Computed values

## Ca3Pd15Ag2 in Cmmm
r2SCAN results
mean atomic volume: 16.4 A^3/atom

## RbBiF₄ in R3̄m, rhombohedral
r2SCAN+U results
mean atomic volume: 18.3 A^3/atom

## LuTiO₃ in R3̄, rhombohedral
r2SCAN results
mean atomic volume: 12.0 A^3/atom

## GdAg2RhC16N12 in Pm
r2SCAN+rVV10 results
mean atomic volume: 15.4 A^3/atom